First-principles data

DFT (r2SCAN) predicts that Sn5GeSi4C2 [Cm] has a shortest distance from Ge to its first shell of neighbours of 2.139 Å and a longest distance from Ge to its first shell of neighbours of 2.148 Å.
DFT (r2SCAN) predicts that RuGe2 [C2/m] has a shortest distance from Ge to its first shell of neighbours of 2.412 Å and a longest distance from Ge to its first shell of neighbours of 3.336 Å.